DFT (PBE) predicts that C (Fd-3m) has a length of lattice vector a of 3.571 Å. In the lab, C (Fd-3m) shows a = 3.57 Å (cubic, 298 K).
HSE06 hybrid DFT predicts that monoclinic ZrSe3 (zirconium triselenide) (P2_1/m) has an E_f of -1.23 eV/atom.